Calculated properties

Crystal, Case, Method, Remark, Defect segregation energy with respect to bulk CoSi2 (negative = bound) [eV]
diffusion of the Co self-interstitial along the coincidence interface of Si-terminated CoSi2(111) with Ta-terminated WC-type TaN(0001), "7:12 coincidence cell, rotation angle 10.9°, TaN strained by -2.2% and -2.2%", DFT (PBEsol), the same calculation in r2SCAN missed its lab check; an idealized interface; may depend on the cell's width, -0.04